Pd2Au3Sn2(010) slab (C2/m), 3.5 Å film by GGA-PBEsol → γ_surf 1.0 J m-2
La6SnGe (P4/mmm), neutral vacancy on the germanium sublattice, 32-atom cell, from the pure elements by r²SCAN+SOC → formation enthalpy 3.3 eV
MgCrGaS4 (Imma), neutral vacancy on the magnesium sublattice, 28-atom cell by GGA-PBEsol → net μ_spin per cell 10 Bohr magnetons, largest atomic spin magnetic moment 2.456 Bohr magnetons
Hf4AlC2Se (P-6m2), neutral vacancy on the aluminum sublattice, 32-atom cell, from the pure elements by r²SCAN → formation enthalpy 2.9 eV
CdSn5O6 (P1), antimony incorporated on the tin sublattice (site 3 of 5), 1 in 15 by HSE06+D3(BJ) → computed E_LUMO − E_HOMO 0.000 eV
Ti3GeC(110) slab (Cmcm), 12.1 Å film by HSE → electron work function 3.5 eV
InGa3Se4, neutral vacancy on the gallium sublattice (site 1 of 3) in a sheet, 32-atom cell by GGA-PBEsol (remark: doubtful) → electron work function 5.7 eV
CoPd2 (I4/mmm), (001) surface, 16.6 Å film by GGA-PBEsol → electronic DOS in a window of about ±0.2 eV centered on the Fermi energy 1.027 states/eV per atom, spin polarization near the Fermi level -66.34 %, largest atomic spin magnetic moment 2.063 Bohr magnetons